Compound & Symmetry & Functional & Plasma frequency [eV] & vF,rms [×10⁵ m/s] & ρλ [×10⁻¹⁶ Ω m²] & Lowest free-carrier plasma energy [eV] & ωp,max [eV] & ρλ product along the best axis [×10⁻¹⁶ Ω m²] \\
\hline
La3Sb2Te & #164 & r2SCAN+rVV10 & 3.34 & 6.45 & 29.1 & 3.09 & 3.45 & 27.4 \\